Simulation summary

a regular O atom (as a self-trapping site) near the interface of amorphous HfO2 on amorphous SiO2 (interface 1, depth 1.1 Å into a-HfO2, 2 hafnium neighbors) was studied in HISS (remark: one site in one model; the glass itself may hold the carrier; the same calculation in HSE06 missed its lab check), where its Fermi level above the amorphous HfO2 VBM at which charge states +2 and 0 have equal formation energy equals 0.78 eV.
Within r2SCAN, V_O + H near the interface of a-HfO2 on a-Al2O3 (depth in a-Al2O3 = 5.0 Å, relative to interface 1) (remark: one site in one model; the passivant doesn't stay bonded at the defect; includes a wider rearrangement of the stack; an unsure charge correction; its depth differs with its charge; the same calculation in HSE06 missed its lab check) is found to have a Fermi level above the amorphous HfO2 VBM at which charge states +3 and +1 have equal formation energy of 2.40 eV.